Computed values

rev-vdW-DF2 predicts that substitutional H on the Si site 4.6 Å below the Si/Ti-terminated C54-TiSi₂(131) surface (axes a < b < c, H sits at the side of the vacancy, whose formation is included) (remark: this method missed its lab check on pure metals) has a substitution energy of H for Si, H from gaseous ½ H₂, Si returned to solid Si of 2.15 eV.

r2SCAN+rVV10 on rescaled rev-vdW-DF2 geometries gives a single P-for-Si substitution 5.0 Å under the mixed Si–Ti termination of TiSi(210) (axes b < c < a) (remark: the same calculation in rev-vdW-DF2 missed its lab check on pure metals) a substitution energy E_sub with PH₃ gas minus 3/2 H₂ as the P reservoir and solid Si as the Si reservoir of -0.70 eV.

BEEF-vdW on rescaled rev-vdW-DF2 geometries predicts that Br-for-N substitution at one site 2.4 Å below the N-terminated epsilon-TaN(10-11) surface (remark: the same calculation in rev-vdW-DF2 missed its lab check on pure metals; metastable, as the impurity lies over 1 eV lower away from the site) has a substitutional formation energy of Br on the N site, referenced to HBr(g) − ½ H₂ for Br and NH₃(g) − 3/2 H₂ for N of 7.32 eV and an energy change on moving the impurity to this site from an equivalent site 4.8 Å below the surface of -0.32 eV.

r2SCAN+rVV10 on rescaled rev-vdW-DF2 geometries gives a single Pd impurity on a subsurface Co site 1.9 Å deep in ferromagnetic Co(0001) (remark: the same calculation in rev-vdW-DF2 missed its lab check on pure metals) an E_sub (Pd from Pd(s), Co to FM Co(s)) of 0.47 eV and an energy change on moving the impurity to this site from an equivalent site 4.0 Å below the surface of 0.11 eV.

BEEF-vdW on rescaled rev-vdW-DF2 geometries gives a single zirconium atom substituted into the molybdenum lattice 3.0 Å beneath the (100) face (remark: the same calculation in rev-vdW-DF2 missed its lab check on pure metals) an E_f(Zr_Mo) with respect to solid Zr and Mo of -0.21 eV and an energy change on moving the impurity to this site from an equivalent site 4.6 Å below the surface of -0.38 eV.

RPBE on r2SCAN geometries gives an In atom occupying an Ru site in amorphous Ru₇₂B₂₈ (mean over sites) (remark: not checked against measurements; a learned potential made the glass) a substitution energy with bulk In and bulk Ru as reference states of 0.85 eV.

PBEsol on r2SCAN geometries gives an Hf atom occupying an W site in amorphous W₃₉Si₂₃N₃₈ (mean over sites) (remark: not checked against measurements; a learned potential made the glass) a substitution energy with bulk Hf and bulk W as reference states of -1.81 eV.

rev-vdW-DF2 gives I in place of one Al atom 2.1 Å below the Al/Ru-terminated RuAl(110) surface (remark: this method missed its lab check on pure metals) a formation energy of substitutional I on the Al site relative to HI(g) − 1/2 H₂(g) and Al(s) of 3.06 eV and an energy change on moving the impurity to this site from an equivalent site 4.2 Å below the surface of 0.02 eV.

rev-vdW-DF2 predicts that a substitutional Ir atom in the top layer of Rh(110) (remark: this method missed its lab check on pure metals) has an E_f(Ir_Rh) with respect to solid Ir and Rh of 0.27 eV and an energy change on moving the impurity to this site from an equivalent site 5.2 Å below the surface of 0.33 eV.

rev-vdW-DF2 predicts that substitutional In on one Al site 2.9 Å below the Al-terminated NiAl(100) surface (remark: this method missed its lab check on pure metals; the clean slab may be magnetic) has a substitution energy E_sub with InH₃ gas minus 3/2 H₂ as the In reservoir and solid Al as the Al reservoir of -0.68 eV.

PBEsol on r2SCAN geometries predicts that an Be atom occupying an Ru site in amorphous Ru₇₀Ta₃₀ (mean over sites) (remark: not checked against measurements; a learned potential made the glass) has a substitution energy with bulk Be and bulk Ru as reference states of -0.35 eV.

rev-vdW-DF2 gives Ta substituting for one Si atom in the outermost layer of the Mo/Si-terminated tetragonal MoSi₂(110) surface (remark: this method missed its lab check on pure metals) an E_f(Ta_Si) with respect to solid Ta and Si of 0.47 eV and an energy change on moving the impurity to this site from an equivalent site 4.5 Å below the surface of -1.66 eV.